When a (1 0 0)-oriented surface of N1 Zn3 Zr3 (Fd-3m) is calculated with r2SCAN+rVV10, the γ_surf is 2.22 J/m^2. We ran the study of a defect (r2SCAN, against HSE06's band edges) on interstitial Fe in PbZrO3 (Pbam) and found that its defect formation energy (DFE) with EF at the center of the band gap, under defect-favoring growth conditions is 1.54 eV and its interstitial formation energy at mid-gap (elemental reference) is 1.05 eV.